Simulation summary

[r²SCAN] ordered Sn0.25Si0.75O2 (P3), at p = 1.5 GPa: volume = 16.8 Å³/atom
[GGA-PBEsol] Mg2GeSiO6 (Cc), -1.2% isotropic strain within the (010) plane: volume = 10.4 Å³/atom